First-principles data

We ran PBEsol on Pd substituting for Y in YB6 (space group Pm-3m) (1 in 4) and found that its density of electronic states g(E) within roughly 0.4 eV on either side of the Fermi level is 0.101 states/eV per atom.

We ran r2SCAN+SOC on a neutral missing Si atom (site 2 of 3) in Sc2IrPd3Si4 (space group P-4m2, #115) (40-atom cell) and found that its density of electronic states g(E) within roughly 0.4 eV on either side of the Fermi level is 0.428 states/eV per atom.